AuCs5AsP (R3m, No. 160) by PBEsol => ΔE_f -0.38 eV atom⁻¹
Pb3SSe2 (C2/c, No. 15) by r²SCAN+rVV10 => ΔE_f -0.69 eV atom⁻¹
ReMoS4 (Cm, No. 8) by r²SCAN+rVV10+SOC (remark: doubtful: it includes the strain energy of another functional's geometry) => ΔE_f -0.77 eV atom⁻¹
GeSi13 (R3m) by LAK (remark: doubtful: it includes the strain energy of another functional's geometry) => ΔE_f 0.01 eV atom⁻¹